Calculated properties

Crystal & Space group & Case & Method & Result \\
\hline
D019 InNi3 & - & (0001) biaxial strain, ε∥ = +4.5%, ε⊥ = 0 & DFT (PBEsol) & net magnetic moment μ 0.13 μB/atom \\
tetragonal MoFe2AuN (molybdenum iron gold nitride) & P4/mmm, tetragonal & - & mBEEF & net magnetic moment μ 1.04 μB/atom \\
tetragonal MoMnAs (molybdenum manganese arsenide) & P4/nmm, tetragonal & -1.5% strain applied along the [100] axis & r2SCAN meta-GGA & net magnetic moment μ 0.00 μB/atom \\
monoclinic Nb2Se3 (niobium selenide) & P2_1/m, monoclinic & strained +4.5% in shear between [001] and [010] & GFN1-xTB (tight binding) & electronic DOS in a window of about ±0.2 eV centered on the Fermi energy 0.991 states/eV per atom; total energy per atom referenced to zero strain 3.914 meV atom⁻¹; τ 1.528 GPa \\